Cu3MgO4 in No. 156 was studied in PET-OMat-S (machine-learned potential), where its lowest zone-center optical phonon frequency (negative if imaginary) equals 54.81 1/cm.
Within PET-OMAD-S (machine-learned potential), Cd4KP3 in No. 166 (+1.5% biaxial strain parallel to (0001)) (remark: without LO-TO splitting) is found to have an ω_max(Γ) of 273 1/cm.
Within PET-OMat-S+D3(BJ) (machine-learned potential), As2In4PSb in No. 6 is found to have an average volume per atom of 29.3 Å³/atom.
Within r²SCAN, AlB2-type NbB2 in P6/mmm is found to have a heat of formation of -0.76 eV atom⁻¹. When it is measured, the formation enthalpy is -60 kcal/mol (298 K).